{"compound": "TiGeO4", "space_group": "I41/amd", "method": "WC", "remark": "doubtful: it includes the strain energy of another functional's geometry", "formation energy per atom [eV per atom]": -2.23}
{"compound": "hexagonal ruthenium monoboride", "space_group": "P-6m2", "method": "HSE06 hybrid DFT", "density of electronic states g(E) within roughly 0.4 eV on either side of the Fermi level [states/eV per atom]": 0.205}
{"compound": "trigonal Rb2Zn2AsP", "space_group": "P-3m1", "system": "2/2 superlattice", "method": "r2SCAN meta-GGA", "average electron effective mass [m_0]": 0.12}
{"compound": "orthorhombic YGe3", "space_group": "Cmcm", "method": "HSE06 hybrid DFT", "formation energy per atom [eV per atom]": -0.48}